wurtzite silicon carbide (11-20), H-terminated 4.6 Å slab
functional: LDA
valence band maximum below the vacuum level: 5.6 eV

BaHgO2 (11-20) in R-3m, no. 166, 6.3 Å thick
functional: HSE06@PBE
valence band maximum below the vacuum level: 5.2 eV

ramsdellite manganese dioxide (001), 7.0 Å thick
functional: PBEsol
remark: not the ground state
valence band maximum below the vacuum level: 6.4 eV

HfO2 in P42/nmc, (100) surface, 8.8 Å film
functional: HSE06@PBE
valence band maximum below the vacuum level: 6.2 eV

GaAl3Sb4 in R3m, (11-20) surface, 10.9 Å film
functional: BLYP+D3
valence band maximum below the vacuum level: 4.3 eV

silica, (001)-cut slab, slab thickness of about 9 Å
functional: HSEsol
valence band maximum below the vacuum level: 9.4 eV

ordered Si0.5Ge0.5O2 (110) in I4_1md, no. 109, 8.6 Å thick
functional: HSE06@PBE
valence band maximum below the vacuum level: 9.8 eV

SrAgSF in P4/nmm, (100) surface, 6.1 Å film
functional: r2SCAN
valence band maximum below the vacuum level: 3.7 eV

Sr4As2O (100) in I4/mmm, no. 139, 9.7 Å thick
functional: PBE+D4
valence band maximum below the vacuum level: 2.6 eV

rock-salt rubidium fluoride (001) in Fm-3m, no. 225, 5.7 Å thick
functional: PBE+D3(BJ)
valence band maximum below the vacuum level: 5.6 eV

In6As5Sb (010) in Cm, no. 8, 13.1 Å thick
functional: PBEsol
valence band maximum below the vacuum level: 4.7 eV

wurtzite InSb in P63mc, (10-10) surface, 8.0 Å film
functional: WC
valence band maximum below the vacuum level: 4.5 eV
experimental value: InSb (F-43m): ionisation energy = 4.77 eV

indium monotelluride in P6_3/mmc, no. 194, 2D slab, 1-layer slab
functional: HSE06@PBE
valence band maximum below the vacuum level: 5.8 eV

rh-indium oxide (0001), 7.3 Å thick
functional: PBE+D3
valence band maximum below the vacuum level: 6.9 eV
experimental value: In2O3 (Ia-3): ionisation energy = 8.15 eV

ordered Ga0.2Al0.8Sb (010) in Imm2, no. 44, 10.9 Å thick
functional: LAK
valence band maximum below the vacuum level: 4.9 eV

ordered GeS0.5Se0.5, neutral V_Se center in a sheet, 32-atom simulation cell
functional: HSE06
valence band maximum below the vacuum level: 5.0 eV

ordered Hf0.5Zr0.5O2 (110) in I4_1/a, no. 88, 5.4 Å thick
functional: LDA
valence band maximum below the vacuum level: 5.7 eV

α-SnO in P4/nmm, sheet, 2 layers
functional: r2SCAN
valence band maximum below the vacuum level: 4.7 eV
experimental value: SnO (P4/nmm): ionisation energy = 4.65 eV (film, p-type, measured in air, photoelectron spectroscopy in air)

sodium magnesium fluoride (001) in Pnma, no. 62, 5.4 Å thick
functional: r2SCAN
valence band maximum below the vacuum level: 8.2 eV

ordered Zr0.5Ti0.5O2 (010) in P2_1/m, no. 11, 3.8 Å thick
functional: PBEsol
valence band maximum below the vacuum level: 7.6 eV

HfSSe in P3m1, sheet, 2 layers
functional: PBE+D3(BJ)
valence band maximum below the vacuum level: 5.7 eV

layered hexagonal AlN in P63/mmc, (0001) surface, 6.3 Å film
functional: HSE06@PBE
valence band maximum below the vacuum level: 6.3 eV
experimental value: AlN (P63mc): ionisation energy = 9.5 eV (air-exposed epitaxial film, unchanged after sputter and anneal, synchrotron ARUPS)

alpha-gallium oxide (0001) in R-3c, no. 167, 6.8 Å thick
functional: PBE+D3(BJ)
valence band maximum below the vacuum level: 7.1 eV

Bi2Sb4Se6Te3 in C2/m, no. 12, 2D slab, 2-layer-thick film
functional: r2SCAN+D4
valence band maximum below the vacuum level: 5.3 eV

rock-salt lead selenide (001), 9.3 Å thick
functional: r2SCAN
valence band maximum below the vacuum level: 4.5 eV

chalcopyrite silver gallium sulfide (110), 6.1 Å thick
functional: PBE
valence band maximum below the vacuum level: 6.0 eV

PtP2SnSe6 in C2, sheet, 1 layer
functional: LDA
valence band maximum below the vacuum level: 5.7 eV

diamond cubic silicon (111), H-terminated 9.4 Å slab
functional: SCAN
valence band maximum below the vacuum level: 5.0 eV

boron nitride (110) in F-43m, no. 216, 7.6 Å thick
functional: r2SCAN+rVV10
valence band maximum below the vacuum level: 6.8 eV

Ta2Se5 in Pmmn, no. 59, 2D slab, 1-layer slab
functional: PBE
valence band maximum below the vacuum level: 6.1 eV

In2BAs3 (100) in Imm2, no. 44, 3.9 Å thick
functional: PW91
valence band maximum below the vacuum level: 5.0 eV

Cu4OSe (110) in P-43m, no. 215, 13.2 Å thick
functional: PBEsol
valence band maximum below the vacuum level: 5.1 eV